Calculated properties

| formula | case | method | remark | result |
|---|---|---|---|---|
| gaseous Cr(CO)4(CNMe) | name: tetracarbonyl(methyl isocyanide)chromium | binary-encounter-Bethe (BEB) theory on Hartree-Fock orbitals with an ωB97M-V threshold | not checked against measurements; its ionization threshold is unsure | total electron-impact ionization cross section at 8 eV 0.244 Å²; total electron-impact ionization cross section at 10 eV 0.974 Å²; total electron-impact ionization cross section at 12 eV 1.65 Å²; total electron-impact ionization cross section at 15 eV 2.60 Å²; total electron-impact ionization cross section at 20 eV 5.62 Å²; total electron-impact ionization cross section at 30 eV 11.9 Å² |
| β-Si3N4(0001) surface with 6.0 NH2 groups and 6.0 NH groups per nm² | etch step (*N)2(*NH)SiH + HCl(g) → (*N)2(*NH)SiCl + H2(g) (HCl replacing H), A_cell = 1.50 nm² | transition-state theory on HSE06-D3(BJ)//r²SCAN+rVV10 | r2SCAN+rVV10 missed its lab check on barriers; a higher saddle may lie on the way; a proton is already shared or passed in the adsorbed state | log10 of the rate constant of crossing the barrier in s⁻¹ (from the adsorbed state, 25 °C) -19.1; log10 of the rate constant of crossing the barrier in s⁻¹ (from the adsorbed state, 250 °C) -5.1; log10 of the rate constant of crossing the barrier in s⁻¹ (from the adsorbed state, 600 °C) 2.5 |
| amorphous SiO2 terminated with 2.1 OSiMe3 and 2.1 OH per nm² | Br atom (bonded to Hf; Br-Hf 2.50 Å; one of 2 alike) of intact adsorbed HfBr4, adsorbed at a surface density of 0.69 × 10¹⁴ per cm² | r²SCAN ΔSCF on r²SCAN+rVV10 geometries | its lab check passed, but had no case like this; one small patch, and a learned potential made the glass; the surface is metastable, as it has a lower form | core-level Br 3d5/2 binding energy (from the vacuum level of the adsorbate-free surface, calibrated to one measured line) 73.75 eV |
| normal Si-O bond at the orthorhombic Hf0.5Zr0.5O2(100)/amorphous SiO2 interface | 0.1 Å into the amorphous SiO2 from interface 2, total charge 0, reaction: among the atoms of Si-O + H2, a step that breaks Si-O and H-H and forms Zr-O, Si-H and O-H | RPBE | one path at one site in one model; not checked against measurements | energy of the initial state relative to the neutral site alone and H2 in the gas 0.05 eV; energy of the final state relative to the neutral site alone and H2 in the gas 2.08 eV |